| compound | space group | functional | result |
|---|---|---|---|
| La3Cu3Ga | No. 63 | r2SCAN | plasma frequency 2.51 eV; v_F,rms 2.49 ×10⁵ m/s; ρ_0 × λ 21.8 ×10⁻¹⁶ Ω m²; min. plasma freq. 2.20 eV; ω_p,max 2.84 eV; product of bulk resistivity and mean free path (ρ_0λ) along the optimal axis 17.8 ×10⁻¹⁶ Ω m² |
| Mg6AgZn2 | P-3m1 | r2SCAN | silver 4d occupation number per atom 9.9; silver 4d band centre (filled states only, Fermi level at zero) -5.56 eV; zinc 3d occupation number per atom 10; zinc 3d band centre (filled states only, Fermi level at zero) -7.62 eV |
| SrLaAgSn | No. 216 | r2SCAN | C11 74.3 GPa; C12 31.7 GPa; C44 24.9 GPa |
| Sc2Au2Al | No. 127 | r2SCAN | density of states at the Fermi energy including spin-orbit interaction 0.63 per eV per atom |